RPBE on rescaled r2SCAN geometries run on Ir (space group Fm-3m, #225), unsupported (111) film with a thickness of 0.89 nm, made, thickness 4 ML, temperature 300 K, current direction [1-21] (remark: not checked against measurements) finished: ballistic conductance per width (Fermi level shifted by -0.2 eV) = 20.0 G₀/nm, ballistic conductance per width (Fermi level shifted by -0.1 eV) = 19.3 G₀/nm, ballistic conductance per width (Fermi level shifted by +0.1 eV) = 18.1 G₀/nm, ballistic conductance per width (Fermi level shifted by +0.2 eV) = 18.5 G₀/nm